{"compound": "a bilayer of GaSe-type In2SeTe (Te-In-In-Se from the bottom) on GaSe-type In2SeTe (Se-In-In-Te from the bottom) in AbbA AccA stacking", "system": "sites lettered from the bottom, anions in capitals", "method": "rev-vdW-DF2", "remark": "not checked against measurements; sensitive to the choice of valence shells", "ΔE relative to AbbA BaaB stacking [meV per unit cell]": 97.35, "interlayer gap Δz between the interfacial atomic planes [Å]": 4.101}